Simulation summary

normal-density amorphous SiO2 generated by bond switching, reaction Si-O + H2O → Si-OH + H-O of one molecule with one Si-O bond, at a typical Si–O–Si linkage of 157°, breaking bond 1.62 Å, target Si bonded to 4 O, leaving O to 2 Si; r2SCAN+rVV10 (remark: barely checked against measurements; the glass is a bond-switching model; probably about 0.2 eV too low, to judge by coupled cluster on molecules); ΔE‡ (relative to the separated gas molecule and glass) 1.57 eV; activation energy Ea from the lowest-energy pre-reaction state at the bond 1.99 eV